compound & space group & case & theory & calculated VBM–CBM gap [eV] \\
\hline
Li2SiF6 & P321 & - & GW (G0W0 from r2SCAN) & 13.47 \\
SrGeF6 & R-3 & - & M05-2X & 12.82 \\
Ti3Ni4Ge2Si2 & Immm & - & AM05 & 0.00 \\
CrAl4 & I4/m & magnetic ordering: ferromagnetic & HSE06 hybrid DFT & 0.00 \\